Simulation summary

Calculations on a (111)-oriented pyrite-type RhO2 surface (8.3 Å film) with PBEsol+DMFT yield a maximum long-time d-shell magnetic moment in the paramagnetic phase of 0.419 μ_B, a maximum instantaneous local moment of a d shell of 1.596 μ_B and a ratio of the quasiparticle effective mass to the band mass of 1.211.
Calculations on Rb2MnCl5Br (I4mm) with PBEsol+DMFT yield a maximum long-time d-shell magnetic moment in the paramagnetic phase of 3.280 μ_B and a maximum instantaneous local moment of a d shell of 3.488 μ_B.
Calculations on TiTaNi2Al2Si2 (Pmm2) with PBEsol+DMFT yield a maximum long-time d-shell magnetic moment in the paramagnetic phase of 0.254 μ_B, a maximum instantaneous local moment of a d shell of 1.650 μ_B and a ratio of the quasiparticle effective mass to the band mass of 1.251.
Calculations on Ni_Co in CoCu2Al2 (I4mm) (1 in 5) with PBEsol+DMFT yield a maximum long-time d-shell magnetic moment in the paramagnetic phase of 0.370 μ_B and a maximum instantaneous local moment of a d shell of 1.371 μ_B.
Calculations on LiNiF3 (R-3) with PBEsol+DMFT yield a maximum long-time d-shell magnetic moment in the paramagnetic phase of 1.931 μ_B and a maximum instantaneous local moment of a d shell of 1.948 μ_B.
With PBEsol+DMFT, we obtain for Mn2FeTaO6 (R3) a maximum long-time d-shell magnetic moment in the paramagnetic phase of 4.821 μ_B and a maximum instantaneous local moment of a d shell of 4.840 μ_B.
Calculations on C_O in zircon-type ScVO4 (1 in 24) with PBEsol+DMFT yield a maximum long-time d-shell magnetic moment in the paramagnetic phase of 0.355 μ_B and a maximum instantaneous local moment of a d shell of 1.547 μ_B.
With PBEsol+DMFT, we obtain for Hf_Ti (14-fold site) in Ti2Fe4AlGa (Pmma) (25% Hf) (remark: doubtful: the result may owe much to the strain of another method's geometry) a maximum long-time d-shell magnetic moment in the paramagnetic phase of 0.742 μ_B and a maximum instantaneous local moment of a d shell of 1.900 μ_B.
With PBEsol+DMFT, we obtain for a (100)-oriented Pd8Au2Te surface (C2/m) (6.9 Å film) a maximum long-time d-shell magnetic moment in the paramagnetic phase of 0.059 μ_B, a maximum instantaneous local moment of a d shell of 0.676 μ_B and a ratio of the quasiparticle effective mass to the band mass of 1.090.
With PBEsol+DMFT, we obtain for Cs2NbClI5 (I4mm) a maximum long-time d-shell magnetic moment in the paramagnetic phase of 0.988 μ_B and a maximum instantaneous local moment of a d shell of 1.720 μ_B.
With PBEsol+DMFT, we obtain for Ir_Cu in eta-carbide-type Ti4Cu2O (1 in 8) a maximum long-time d-shell magnetic moment in the paramagnetic phase of 0.430 μ_B and a maximum instantaneous local moment of a d shell of 1.688 μ_B.
With PBEsol+DMFT, we obtain for Al substituting for Co in CoWP2 (P63/mmc) (1 in 8) a maximum long-time d-shell magnetic moment in the paramagnetic phase of 0.135 μ_B and a maximum instantaneous local moment of a d shell of 1.318 μ_B.
Calculations on Ta_Nb in NbMoAl6 (C2/m) (1 in 4) with PBEsol+DMFT yield a maximum long-time d-shell magnetic moment in the paramagnetic phase of 0.414 μ_B and a maximum instantaneous local moment of a d shell of 1.752 μ_B.
With PBEsol+DMFT, we obtain for Ni substituting for Ta in ferroelectric LiTaO3 (R3c) (1 in 8) a maximum long-time d-shell magnetic moment in the paramagnetic phase of 0.272 μ_B and a maximum instantaneous local moment of a d shell of 1.274 μ_B.
With PBEsol+DMFT, we obtain for neutral V_W (site 2 of 2) in TiNbW2N4 (Amm2) (24-atom cell) a maximum long-time d-shell magnetic moment in the paramagnetic phase of 0.063 μ_B and a maximum instantaneous local moment of a d shell of 1.581 μ_B.
Calculations on Ge_C (next to 3 Nb and 3 V) in V2NbTa2C5 (R-3m) (1 in 20) with PBEsol+DMFT yield a maximum long-time d-shell magnetic moment in the paramagnetic phase of 0.215 μ_B and a maximum instantaneous local moment of a d shell of 1.787 μ_B.
With PBEsol+DMFT, we obtain for neutral V_Sc in Sc3Ir2CoSn3 (P-62m) (27-atom cell) a maximum long-time d-shell magnetic moment in the paramagnetic phase of 0.408 μ_B and a maximum instantaneous local moment of a d shell of 1.447 μ_B.
Calculations on a (110)-oriented CoPdAs6 surface (C2/m) (8.9 Å film) with PBEsol+DMFT yield a maximum long-time d-shell magnetic moment in the paramagnetic phase of 0.105 μ_B, a maximum instantaneous local moment of a d shell of 1.359 μ_B and a ratio of the quasiparticle effective mass to the band mass of 1.108.
Calculations on a neutral O vacancy (site 1 of 7) in Sr2V2O7 (P-1) (44-atom cell) with PBEsol+DMFT yield a maximum long-time d-shell magnetic moment in the paramagnetic phase of 0.941 μ_B and a maximum instantaneous local moment of a d shell of 1.608 μ_B.
Calculations on Rb2PdH4 (P42/mnm) with PBEsol+DMFT yield a maximum long-time d-shell magnetic moment in the paramagnetic phase of 0.024 μ_B and a maximum instantaneous local moment of a d shell of 0.660 μ_B.
With PBEsol+DMFT, we obtain for BaCuCrAs2 (I-4m2) a maximum long-time d-shell magnetic moment in the paramagnetic phase of 3.155 μ_B and a maximum instantaneous local moment of a d shell of 3.513 μ_B.
With PBEsol+DMFT, we obtain for Cs2Mn3Se4 (Ibam) (remark: not the ground state) a maximum long-time d-shell magnetic moment in the paramagnetic phase of 4.802 μ_B and a maximum instantaneous local moment of a d shell of 4.823 μ_B.
With PBEsol+DMFT, we obtain for Sr4CrMoO8 (Cmmm) a maximum long-time d-shell magnetic moment in the paramagnetic phase of 2.770 μ_B and a maximum instantaneous local moment of a d shell of 2.962 μ_B.
Calculations on neutral Mn_Ti in Ba3Ti2MnO9 (P-3m1) (45-atom cell) with PBEsol+DMFT yield a maximum long-time d-shell magnetic moment in the paramagnetic phase of 2.948 μ_B and a maximum instantaneous local moment of a d shell of 3.156 μ_B.
Calculations on the (11-20) surface of TiMoC (R3m) (9.1 Å film) with PBEsol+DMFT yield a maximum long-time d-shell magnetic moment in the paramagnetic phase of 0.177 μ_B, a maximum instantaneous local moment of a d shell of 1.762 μ_B and a ratio of the quasiparticle effective mass to the band mass of 1.130.
Calculations on Pt2NiZn (P4/mmm) with PBEsol+DMFT yield a maximum long-time d-shell magnetic moment in the paramagnetic phase of 0.350 μ_B and a maximum instantaneous local moment of a d shell of 1.034 μ_B.
With PBEsol+DMFT, we obtain for Co4Ni5 (I4/mmm) a maximum long-time d-shell magnetic moment in the paramagnetic phase of 1.051 μ_B, a maximum instantaneous local moment of a d shell of 1.686 μ_B and a ratio of the quasiparticle effective mass to the band mass of 2.521.
With PBEsol+DMFT, we obtain for La2RuZn4 (P4/nmm) a maximum long-time d-shell magnetic moment in the paramagnetic phase of 0.054 μ_B, a maximum instantaneous local moment of a d shell of 1.431 μ_B and a ratio of the quasiparticle effective mass to the band mass of 1.050.
With PBEsol+DMFT, we obtain for S_O (site 2 of 2) in trirutile Ta2VO6 (1 in 24) (remark: not the ground state) a maximum long-time d-shell magnetic moment in the paramagnetic phase of 2.927 μ_B and a maximum instantaneous local moment of a d shell of 3.013 μ_B.
Calculations on neutral V_Ti in TiNi5As (P4/mmm) (28-atom cell) with PBEsol+DMFT yield a maximum long-time d-shell magnetic moment in the paramagnetic phase of 0.062 μ_B and a maximum instantaneous local moment of a d shell of 1.604 μ_B.
Calculations on Mn5Ga6 (Immm) with PBEsol+DMFT yield a maximum long-time d-shell magnetic moment in the paramagnetic phase of 2.990 μ_B and a maximum instantaneous local moment of a d shell of 3.274 μ_B.
Calculations on a (110)-oriented Y2RhPd surface (Fm-3m) (4.8 Å film) with PBEsol+DMFT yield a maximum long-time d-shell magnetic moment in the paramagnetic phase of 0.000 μ_B, a maximum instantaneous local moment of a d shell of 1.158 μ_B and a ratio of the quasiparticle effective mass to the band mass of 1.014.